Simulation summary

Compound; Symmetry; Method; Result
ZrWSi; Pnma; r²SCAN; "Fermi-level density of states g(EF) in the presence of SOC 0.35 per eV per atom; atomization energy per atom with SOC 6.62 eV/atom"
HfRuPdGa; I-4m2; r²SCAN; E_form -0.69 eV/atom